Calculated properties

At the rVV10 level, Mo3 Se7 Ta1 Te1 (P3m1) shows an elastic constant C33 of 56.55 GPa, an elastic constant C44 of 12.45 GPa and a Poisson's ratio (Hill average) of 0.255.

According to PBEsol, Nb8 Pd1 (I4/mmm) has an elastic constant C33 of 269.4 GPa, an elastic constant C44 of 48.82 GPa, a Poisson's ratio (Hill average) of 0.370, a longitudinal speed of sound in a polycrystal of 5.375 km/s, a transverse speed of sound in a polycrystal of 2.441 km/s and an elastic Debye temperature of 317.3 K.

At the PBEsol level, Ca2Sn2SiP (P4mm) shows an elastic constant C33 of 92.34 GPa, an elastic constant C44 of 16.75 GPa, a Drude plasma energy (mean over directions) of 3.605 eV, a Drude plasma energy (in the basal plane) of 4.003 eV, a Drude plasma energy (along c) of 2.635 eV and a resistivity times mean free path, ρλ (mean over directions) of 23.56 10⁻¹⁶ Ω m².

At the PBEsol level, Au1 Pt2 Zn3 (P4/mmm) shows an elastic constant C33 of 197.8 GPa, an elastic constant C44 of 59.57 GPa, a Poisson's ratio (Hill average) of 0.367, a longitudinal speed of sound in a polycrystal of 4.032 km/s, a transverse speed of sound in a polycrystal of 1.851 km/s and an elastic Debye temperature of 254.9 K.

At the PBEsol level, Co2Zn2Ge (P-3m1) shows an elastic constant C33 of 278.0 GPa, an elastic constant C44 of 50.04 GPa, a Poisson's ratio (Hill average) of 0.319, a longitudinal speed of sound in a polycrystal of 5.369 km/s, a transverse speed of sound in a polycrystal of 2.769 km/s and an elastic Debye temperature of 391.2 K.

At the PBEsol level, Hf1 Mo3 Nb1 (R3m) shows an elastic constant C33 of 282.4 GPa, an elastic constant C44 of 111.3 GPa, a Drude plasma energy (mean over directions) of 6.010 eV, a Drude plasma energy (in the basal plane) of 6.176 eV, a Drude plasma energy (along c) of 5.665 eV and a resistivity times mean free path, ρλ (mean over directions) of 8.400 10⁻¹⁶ Ω m².

At the PBEsol level, CsPbInCl6 (P312) shows an elastic constant C33 of 11.81 GPa, an elastic constant C44 of 5.54 GPa, a Poisson's ratio (Hill average) of 0.365, a longitudinal speed of sound in a polycrystal of 2.307 km/s, a transverse speed of sound in a polycrystal of 1.064 km/s and an elastic Debye temperature of 108.0 K.

According to PBEsol, Al2 Cd1 La1 Pt2 (P$\bar{3}$m1) has an elastic constant C33 of 119.9 GPa, an elastic constant C44 of 35.61 GPa, a Poisson's ratio (Hill average) of 0.337, a longitudinal speed of sound in a polycrystal of 4.058 km/s, a transverse speed of sound in a polycrystal of 2.012 km/s and an elastic Debye temperature of 250.1 K.

At the vdW-DF3-opt1 level, N2 O1 Zr2 (I4/mmm) shows an elastic constant C33 of 268.9 GPa, an elastic constant C44 of 16.76 GPa, a Poisson's ratio (Hill average) of 0.388, a longitudinal speed of sound in a polycrystal of 6.938 km/s, a transverse speed of sound in a polycrystal of 2.967 km/s and an elastic Debye temperature of 383.3 K.

According to PBEsol, N4 Nb1 Ru1 V2 (P3m1) has an elastic constant C33 of 763.3 GPa, an elastic constant C44 of 195.5 GPa, a Poisson's ratio (Hill average) of 0.266, a longitudinal speed of sound in a polycrystal of 8.687 km/s, a transverse speed of sound in a polycrystal of 4.908 km/s and an elastic Debye temperature of 773.2 K.

According to PBEsol, Mg1 Mo2 Rh3 (P4/mmm) has an elastic constant C33 of 271.8 GPa, an elastic constant C44 of 136.1 GPa, a Drude plasma energy (mean over directions) of 6.216 eV, a Drude plasma energy (in the basal plane) of 6.564 eV, a Drude plasma energy (along c) of 5.453 eV and a resistivity times mean free path, ρλ (mean over directions) of 7.755 10⁻¹⁶ Ω m².

According to HSE06, Nb6 Pt1 W1 (I4/mmm) has an elastic constant C33 of 319.5 GPa, an elastic constant C44 of 81.22 GPa, a Poisson's ratio (Hill average) of 0.337, a longitudinal speed of sound in a polycrystal of 5.345 km/s, a transverse speed of sound in a polycrystal of 2.651 km/s and an elastic Debye temperature of 343.5 K.

According to PBEsol, B2 La2 Ni1 Pt1 Rh4 (I4/mmm) has an elastic constant C33 of 310.1 GPa, an elastic constant C44 of 42.16 GPa, a Poisson's ratio (Hill average) of 0.346, a longitudinal speed of sound in a polycrystal of 4.970 km/s, a transverse speed of sound in a polycrystal of 2.409 km/s and an elastic Debye temperature of 327.0 K.

According to PBEsol, BaInAlGe2 (P3m1) has an elastic constant C33 of 88.26 GPa, an elastic constant C44 of 18.27 GPa, a Poisson's ratio (Hill average) of 0.286, a longitudinal speed of sound in a polycrystal of 3.958 km/s, a transverse speed of sound in a polycrystal of 2.166 km/s and an elastic Debye temperature of 242.6 K.

At the HSE06 level, ScZrN (P-6m2) shows an elastic constant C33 of 234.3 GPa, an elastic constant C44 of 41.38 GPa, a Poisson's ratio (Hill average) of 0.255, a longitudinal speed of sound in a polycrystal of 6.613 km/s, a transverse speed of sound in a polycrystal of 3.792 km/s and an elastic Debye temperature of 499.8 K.

According to PBEsol, Al3 Ba2 Ge1 (P$\bar{6}$m2) has an elastic constant C33 of 64.43 GPa, an elastic constant C44 of 30.06 GPa, a Drude plasma energy (mean over directions) of 3.072 eV, a Drude plasma energy (in the basal plane) of 3.645 eV, a Drude plasma energy (along c) of 1.318 eV and a resistivity times mean free path, ρλ (mean over directions) of 22.58 10⁻¹⁶ Ω m².